Computed values

β-Ga2O3, Ga-site Li (Li_Ga), charge -1, spin 1/2, on the Ga site with 4 O at a mean 1.84 Å, about Cs symmetry, nucleus: Ga with 4 O at 1.83 to 1.86 Å, 4.27 Å from the atom with the most spin by r2SCAN on HSE06 geometries (remark: the isotropic part lacks core polarization; in a test radical the isotropic part was over 25% off the all-electron value) → isotropic ⁶⁹Ga hyperfine coupling a -4.73 MHz, axial ⁶⁹Ga hyperfine coupling b (A∥ = a + 2b) 0.23 MHz
gaseous propane (C3H8), C atom (bonded to 3 H and C; one of 2 alike), isolated molecule by all-electron r2SCAN ΔSCF on r2SCAN+rVV10 geometries → core-level C 1s binding-energy shift (relative to C bonded to 4 H in gaseous CH4) -0.31 eV
zinc-blende InP [F-43m], In on P's site, net spin 2 μB at charge 0 and 1 μB at charge -1 by HSE06 → mass-weighted displacement ΔQ between the charge states (0/-1) 3.19 amu^½ Å, largest displacement of an atom between the charge states (0/-1) 0.15 Å
wet-etch step in which HF in water breaks the Ge-Se bond of the GeSe cluster model GeH2(OH)-SeGeH3, 3 further explicit waters, etchant at 1 mol/L, associative path by PBE0-D3(BJ)/SMD//B3LYP-D4 (remark: this method missed its lab check; the change with temperature is unreliable) → log10 of the Eyring rate per bond in s⁻¹ (80 °C, 1 mol/L of etchant) 1.9
α-Al2O3 [R-3c], Pt on Al's site, charge 0, spin 1/2, about C1 symmetry, nucleus: O with 3 Al at 1.86 to 2.04 Å and 1 Pt at 2.03 Å, 2.03 Å from the atom with the most spin by r2SCAN on HSE06 geometries (remark: in a test radical the isotropic part was over 25% off the all-electron value) → isotropic ¹⁷O hyperfine coupling a -17.4 MHz, axial ¹⁷O hyperfine coupling b (A∥ = a + 2b) -3.83 MHz
dissociation of adsorbed SiH3CH3 into adsorbed SiH2CH3 and H on PF3-precovered Ni/Si-terminated NiSi(111) (2.6 PF3/nm²), 1.16 nm² cell by RPBE//rev-vdW-DF2 (remark: the layer rearranges into a higher form than its reference, and a lower one may exist) → reverse activation barrier from the separately adsorbed products 1.66 eV
rutile TiO2 with 1 Ti replaced by Sb and 1 O by N in a supercell of 16 formula units, lowest arrangement found, stress-free, space group Fmm2, the ideal rutile cell's axes a ≤ b by PBEsol on r2SCAN+rVV10 geometries (remark: not checked against measurements) → mean Born effective charge of O along a -3.05 e, mean Born effective charge of O along b -3.05 e, mean Born effective charge of O along c -3.68 e, mean Born effective charge of N along a -2.72 e, mean Born effective charge of N along b -2.72 e, mean Born effective charge of N along c -4.55 e
isolated Ni adatom on 2% biaxially compressed free-standing monolayer 2H-MoS2 by rev-vdW-DF2 → most stable charge with Fermi level in mid gap 0.00 e
otherwise clean (10-10)-oriented GaN surface, reaction H2(g) + C2H5* → H* + C2H6(g) (exchange with a surface group; the molecule's H atom bonds to the surface group's C atom, and the rest of the molecule stays on the surface) at a surface Ga atom, a neighbouring N bears H, 1.32 nm² cell by r2SCAN+rVV10 → zero-point correction to the activation barrier (from the adsorbed state) -0.01 eV, zero-point correction to the transition-state energy (relative to the separated reactants) 0.09 eV, zero-point correction to the adsorption energy before reaction 0.10 eV, zero-point correction to the reaction energy (from the separated reactants to the separated products) 0.17 eV
HfSiO4 with an amorphous structure, reaction Si-O + HCl → Si-Cl + H-O of one molecule with one Si-O bond, at one 1.6 Å bond picked for a low product, with the attacked Si bonded to 4 O, and the leaving O to 2 Si at an angle of 130° to the bond by r2SCAN+rVV10 (remark: a learned potential made the glass; the molecule splits at another bond first; the attacked bond doesn't fully break) → zero-point correction to the reaction energy (from the free gas and the empty glass) 0.15 eV
N_O defect near the interface of SiO2 with the polar faces of GaN, 1.2 Å into the amorphous SiO2 from interface 2, the N face, (000-1), of GaN against SiO2, at a site bonded to 2 Si by HSE06 (remark: one site in one model; includes a wider rearrangement of the stack; not converged with the cell's size; this method missed its lab check; includes rebonding) → mass-weighted displacement ΔQ between the charge states (+1/-1) 12.3 amu^½ Å
Al1 N1 [No. 216] by r2SCAN → Bader charge of Al (on the site beside 4 N) 2.40 e, Bader charge of N (on the site beside 4 Al) -2.40 e
C1 Si1 [No. 216], in shear on (110) along [001], other stresses relaxed by r2SCAN → true shear stress (at 1.4% shear strain) 3.69 GPa, true shear stress (at 3.5% shear strain) 9.19 GPa, true shear stress (at 7% shear strain) 18.3 GPa, true shear stress (at 10.5% shear strain) 27.1 GPa, true shear stress (at 14% shear strain) 35.7 GPa, true shear stress (at 17.5% shear strain) 43.6 GPa
the gas-phase abstraction MoH2(EtCp)2 + H → MoH2(cyclo[C(CHCH3)CHCHCHCH])(EtCp) + H2 by transition-state theory with Eckart tunneling on ωB97M-V//ωB97X-D3(BJ) (remark: not checked against measurements) → log10 of the rate constant in cm³ molecule⁻¹ s⁻¹ (100 °C, high-pressure limit) -14.4, log10 of the rate constant in cm³ molecule⁻¹ s⁻¹ (200 °C, high-pressure limit) -13.7, log10 of the rate constant in cm³ molecule⁻¹ s⁻¹ (300 °C, high-pressure limit) -13.2, log10 of the rate constant in cm³ molecule⁻¹ s⁻¹ (400 °C, high-pressure limit) -12.8
orthorhombic Hf0.5Zr0.5O2(100)/amorphous SiO2 stack, Si atom (bonded to 4 O at 1.59 to 1.63 Å; 7.3 Å from the defect's centre; 0.6 Å into the amorphous SiO2 from the interface) at interstitial H (charge +1; 2.1 Å into the amorphous SiO2 from the interface) in a stack by HSE06 (remark: one small model of the interface; the alloy is an ordered stand-in) → intrinsic-atomic-orbital (IAO) charge of Si (ground state) 1.75 e
Ge, substitutional Cd impurity (Cd_Ge), at the measured lattice, charge -1, spin 1/2, about Cs symmetry, nucleus: Ge with 4 Ge at 2.45 Å, 3.93 Å from the atom with the most spin, mean of 2 alike by r2SCAN on HSE06 geometries (remark: probably depends on the cell's size; sensitive to the k-mesh) → net spin on the atom (in its Voronoi cell) 0.030 electrons
amorphous Ga-Zn oxide (Ga:Zn = 1:2), Ga atom (bonded to 4 O; 3.88 Å from the defect) at interstitial H (charge -1; as a hydroxyl; nearest metals Ga at 2.4 Å, Zn at 2.4 Å, Zn at 2.5 Å, Zn at 2.6 Å and Zn at 2.7 Å) by LAK on r2SCAN geometries (remark: such values missed their lab check; a learned potential made the glass; metals trap two of the electrons, and in HSE06 such forms are almost never as stable as charge +1) → quadrupole coupling C_Q of ⁷¹Ga -19.6 MHz
c-BN, H–O complex (H_i–O_N), charge +1, spin 1/2, about C3v symmetry, nucleus: N with 4 B at 1.52 to 1.58 Å, 3.26 Å from the atom with the most spin, mean of 3 alike by DD-PBE0 on HSE06 geometries (remark: this charge is never the stable one) → isotropic ¹⁴N hyperfine coupling a 0.56 MHz, axial ¹⁴N hyperfine coupling b (A∥ = a + 2b) 0.28 MHz, quadrupole coupling eQVzz/h of ¹⁴N -0.44 MHz, net spin on the atom (in its Voronoi cell) 0.003 electrons
InGaZnO4 (amorphous, low density, 5.24 g/cm³), O atom (neighbours Ga at 1.79 Å (which has 4 O), Zn at 1.87 Å (4 O), In at 2.15 Å (5 O)), defect-free, quenched sample 6, 1 eV broadening, energy scale calibrated to ZnO's measured peak by r2SCAN with half a core hole (remark: such values missed their lab check; a learned potential made the glass) → onset of the O K-edge absorption (where the cross-section reaches 0.25 Mb) 532.36 eV, centroid of the O K-edge absorption (over 528 to 548 eV) 539.11 eV, peak energy of the O K-edge absorption (1st of 2 peaks) 536.0 eV, peak energy of the O K-edge absorption (2nd of 2 peaks) 544.0 eV
reaction Si2H6* + Cl* → SiH3SiH2* + HCl* on Si-terminated MnP-type RhSi(011) (axes b < a < c) precovered with 8.8 Cl per nm², 1.58 nm² cell by RPBE//rev-vdW-DF2 (remark: an adsorbed state may be short-lived; DFT didn't follow the whole path) → reverse activation barrier from the separately adsorbed products 1.11 eV
initially clean ZrN(100) after adsorption of 14.3 H atoms per nm², reaction 1/2 H2(g) → H(surface), 0.84 nm² cell by rev-vdW-DF2//r2SCAN+rVV10 (remark: not checked against measurements; a rebuilt layer, which a real surface needn't reach) → mean reaction energy (from zero up to this coverage) -0.04 eV, mean reaction energy (from 9.5 per nm² up to this coverage) -0.10 eV
reaction Rh(C2H4)2(Cp)* → Rh(C2H4)2* + (Cp)* on Rh(111) precovered with 7.6 CO per nm², 1.57 nm² cell by harmonic transition-state theory on r2SCAN+rVV10//rev-vdW-DF2 (remark: the same calculation in rev-vdW-DF2 missed its lab check on clean surfaces' barriers; DFT didn't follow the whole path; the slab's lower magnetic state isn't used; may be too fast, as any rise to the separated fragments isn't counted) → log10 of the forward rate constant in s⁻¹ (200 °C) 5.7, log10 of the forward rate constant in s⁻¹ (300 °C) 6.9, log10 of the forward rate constant in s⁻¹ (400 °C) 7.7
Ta at the Σ11 (332)[1-10] symmetric tilt grain boundary in fcc Cu, substituting for Cu 3.6 Å from the boundary plane, one solute atom per 1.20 nm² by r2SCAN (remark: this method missed its lab check) → segregation energy from a substitutional site in bulk Cu (negative if bound) -0.20 eV
Al1 As1, Si–C complex (Si_Al–C_As), charge 0, C3v symmetry, local vibrational mode: the highest of 5 found about its light atoms, mainly a stretch of Si-C by HSE06 at r2SCAN's lattice (remark: further local modes may be missing) → harmonic wavenumber (64-site cell, one k-point) 648 cm-1
reaction Ru(EtCp)2* → Ru(cyclo[C(CHCH3)CHCHCHCH])(EtCp)* + H* on Ru(0001) precovered with 7.5 CO per nm², 1.59 nm² cell by harmonic transition-state theory on optB88-vdW//rev-vdW-DF2 (remark: the same calculation in rev-vdW-DF2 missed its lab check on clean surfaces' barriers; any barrier to entering the layer is left out; may be too fast, as any rise to the separated fragments isn't counted) → log10 of the reaction probability per collision from the gas (300 °C, if the layer doesn't block it) 0.0
N_i near the a-Al2O3/a-InGaZn4O7 interface, 1.7 Å into the amorphous InGaZn4O7 from interface 1, bonded to 1 Al + 2 O at charge +3, bonded to 1 O + 3 Zn at charge -1 by HISS (remark: one site in one model; shallow levels aren't counted; a more oxidized form may be more stable; its depth differs with its charge) → stable charge with the Fermi level at the VBM of amorphous InGaZn4O7 3 e, stable charge with the Fermi level at the CBM of amorphous InGaZn4O7 -1 e
Al1 Ru1 [No. 221], Ru-site Hf (Hf_Ru) by optB86b-vdW on r2SCAN geometries (remark: not checked against measurements) → solution energy (against bulk Hf and bulk Ru) 0.31 eV
non-crystalline In–Ga–Zn oxide with [In]:[Ga]:[Zn] = 2:1:2, Zn atom (bonded to 5 O; 3.67 Å from the defect) at an O vacancy (charge +2; the missing O was bonded to 2 In, 1 Ga and 1 Zn; nearest metals Zn at 2.0 Å, Ga at 2.5 Å, In at 2.6 Å, In at 2.7 Å and Ga at 2.8 Å) by r2SCAN (remark: such values missed their lab check; a learned potential made the glass) → quadrupole coupling C_Q of ⁶⁷Zn 21.8 MHz, field-gradient asymmetry η 0.48
a-Si:H with 10 at.% H (H12Si108 model), reaction Si-Si + HCl → Si-Cl + H-Si of one molecule with one Si-Si bond, mean over 2 typical bonds by r2SCAN+rVV10 (remark: barely checked against measurements; a learned potential made the glass; probably about 0.2 eV too low, to judge by coupled cluster on molecules; many such bonds gave no path; the molecule may have easier ways to react; at some sites the attacked bond doesn't fully break) → activation barrier (from the molecule's lowest state beside the bond) 0.19 eV
Nb1 Si2 [No. 180], Sn at an interstitial site (Sn_i) by optB86b-vdW on r2SCAN geometries (remark: not checked against measurements; it pushes an atom of Si off its site) → solution energy (against bulk Sn) 4.39 eV
a shorted capacitor of tetragonal (P4mm) BaTiO3 (001) between RuO2-ended SrRuO3(001) electrodes, 17 cation planes thick, ending in BaO, cubic perovskite SrRuO3 strained to fit the film, abrupt single-domain model, with La in place of all the outermost cations at its top interface, polarized away from the top interface, reached by spontaneous reversal from the opposite polarity by r2SCAN+rVV10 (remark: not checked against measurements; sensitive to spin; a band edge is near the Fermi level in r2SCAN+rVV10, so carriers may spill into the film; sensitive to spin in the reference capacitor) → shift of the top interface's electron barrier from the stoichiometric interface's (with the stoichiometric capacitor polarized the opposite way) 0.06 eV
gas-phase ion-pair formation e⁻ + Co(CO)(NO)(CNMe) → Co(CO)(NO)⁺ + CNMe⁻ (as loosely held pieces) + e⁻, CNMe: methyl isocyanide by CCSD(T)//ωB97X-D3(BJ) (remark: not checked against measurements; some of this molecule's thresholds have a large triples correction) → thermochemical threshold energy at 0 K 9.48 eV